DFT results

Formula & Symmetry & Case & Functional & Remark & Relative defect energy ΔE at a cubic (k) site 0.3 Å from the fault mid-plane towards the anion-polar face [eV] & Site energy ΔE in a cubic stacking environment, 2.2 Å from the centre of the planar defect towards the cation-terminated face [eV] \\
\hline
hexagonal CSi & P6$_{3}$mc & substitutional O on the C site at the (4,1) stacking fault on the (0001) plane, 4H structure, Zhdanov indices listed towards the silicon face, 0 charge state, its cubic site in the unfaulted crystal taken as zero & HSE06 on r2SCAN geometries (VASP) & not checked against measurements; a lower structure may be missing & -0.170 & 0.055 \\